Calculated properties

Compound & Space group & Case & Theory & Remark & Result \\
\hline
TiAgGa & P63/mmc & +0.5% biaxial strain parallel to (0001) & SevenNet-0 (machine-learned potential) & - & strain energy Es 0.466 meV/atom; average in-plane stress (tensile positive) 0.879 GPa \\
Mo2Ru3 & I4/mmm & - & MACE-MPA-0 (machine-learned potential) & without LO-TO splitting & top zone-centre optical mode 205 cm^-1 \\